crystal & case & theory & remark & energy of the Cu interstitial or interstitialcy above the most stable state of Cu there [eV] \\
\hline
Cu diffusion along the coincidence interface of Ru(0001) with Si-terminated 3C-SiC(111) & matched at 4:3 surface cells, rotated by 30°, SiC strained by 1.4% and 1.4% & GGA-PBEsol & the same calculation in r2SCAN missed its lab check; an idealized interface; metastable, as the host can rebuild around the defect & 2.84 \\